We ran PBEsol on a nanosheet of BiAsSe2Te and found that its E_vac − E_CBM is 5.0 eV. We ran PET-MAD-S 1.6 (machine-learned potential) on hexagonal NbV2N3 in No. 187 and found that its cell volume per atom is 9 Å^3/atom. When HfW2TiSi4 in Pm is calculated with r²SCAN, the ΔH_f is -0.3 eV per atom. When rhombohedral Zr4HfO10 in No. 166 is calculated with MACE-MPA-0 (machine-learned potential) (remark: without LO-TO splitting), the highest phonon wavenumber at q = 0 (without LO–TO splitting) is 631 1/cm. When rutile SnO2 (+1.5% uniaxial strain parallel to [001]) is calculated with PBEsol, the strain energy E_s is 2.410 meV per atom and the σ (uniaxial, tension positive) is 4.275 GPa. We ran PET-MAD-S 1.6 (machine-learned potential) on tetragonal Al3CuLa in No. 107 and found that its lowest zone-center optical phonon frequency (negative if imaginary) is 98.17 1/cm. When monoclinic In4P3As in No. 8 is calculated with AM05, the hole effective mass (harmonic mean over directions) is 0.071 m₀. We ran r²SCAN on ZnCd3O4 in P-43m (+1.5% uniaxial strain along [001]) and found that its strain energy E_s is 0.251 meV per atom and its σ (uniaxial, tension positive) is 0.401 GPa. When tetragonal BiPt2AgO4 in No. 139 is calculated with MACE-MPA-0 (machine-learned potential), the Hill shear modulus is 38.99 GPa, the Hill-averaged Young's modulus is 107.9 GPa, the elastic stiffness constant C11 is 170.0 GPa, the elastic stiffness constant C12 is 140.6 GPa, the elastic stiffness constant C13 is 102.5 GPa and the elastic stiffness constant C33 is 411.6 GPa. We ran PW91 on cubic Co4MoNb in No. 216 and found that its theoretical energy band gap is 0.0 eV. When a sheet of WMoSe4 (+2.4% uniaxial strain along a shortest lattice vector) is calculated with Stillinger-Weber (force field), the lowest zone-center optical phonon frequency (negative if imaginary) is 122.0 1/cm. We ran GFN1-xTB (tight binding) on monoclinic B3N2P in No. 8 and found that its Hill shear modulus is 220.6 GPa, its Hill-averaged Young's modulus is 520.6 GPa, its ν_VRH is 0.180, its Vickers hardness H_V from an empirical formula is 33.30 GPa and its longitudinal sound speed in the polycrystalline material is 13.22 km/s. When Pb4Sb2O in I4/mmm is calculated with PBEsol, the cell volume per atom is 28 Å^3/atom. When Zr2Ta3C5 in R-3m (-2.4% biaxial strain in the (0001) plane) is calculated with PBEsol, the a-axis length is 3.124 Å, the lattice parameter c is 39.92 Å, the density is 11.60 g/cm^3, the mean NN distance is 2.226 Å, the distance from tantalum to the closest atom in its first coordination shell is 2.200 Å and the longest Ta–neighbour distance in the first coordination sphere is 2.219 Å. We ran PBEsol on orthorhombic SnSi4C5 in No. 44 (biaxial ε_∥ = -1%, (001) plane) (remark: doubtful) and found that its ε(0) is 11. We ran PBEsol on TiWC in P3m1 (+2% biaxial strain in the (10-10) plane, other dimensions held) and found that its theoretical energy band gap is 0.0 eV.